First-principles data

We ran r²SCAN+rVV10 on rev-vdW-DF2 geometries on an ordered monolayer of the sulfonic acid C6H6O3S (R-SO3H → RSO3* + ½ H2, R = phenyl) on pristine (111) facet of Au (3.92 × 10¹⁴ molecules/cm², 2 per cell) (remark: this kind of calculation missed its lab check; such changes were mostly too negative; without the herringbone reconstruction) and found that its change in work function after coating (Δφ) is -1.42 eV.
We ran r²SCAN+rVV10 on rev-vdW-DF2 geometries on an ordered monolayer of the phosphonic acid C11H25O4P (R-PO(OH)2 → RPO3H* + ½ H2, R = 11-hydroxyundecyl) on pristine (111) facet of Al (4.15 × 10¹⁴ molecules/cm², 2 per cell) (remark: this kind of calculation missed its lab check; such changes were mostly too negative; a thicker slab binds a little more weakly) and found that its change in work function after coating (Δφ) is -1.99 eV.
We ran BEEF-vdW on rev-vdW-DF2 geometries on an ordered monolayer of the carboxylic acid C12H22O2 (R-COOH → RCOO* + ½ H2, R = undec-10-enyl) on unfunctionalized RuAl(110) (5.32 × 10¹⁴ molecules/cm², 2 per cell) (remark: this kind of calculation missed its lab check; r2SCAN+rVV10's magnetism here may be an artefact; such changes were mostly too negative) and found that its change in work function after coating (Δφ) is -1.06 eV.
We ran BEEF-vdW on rev-vdW-DF2 geometries on an ordered monolayer of the sulfonic acid C8H18O3S (R-SO3H → RSO3* + H*, R = octyl, H* on a surface anion) on unfunctionalized GaN(10-10) (3.04 × 10¹⁴ molecules/cm², 1 per cell) (remark: this kind of calculation missed its lab check; such changes were mostly too negative) and found that its change in work function after coating, taken as the vacuum-level step with band bending neglected is -0.32 eV.